## TiTaSi4 (space group P21/m)
r2SCAN results
density of states within about 0.4 eV of the Fermi energy: 0.376 states/eV per atom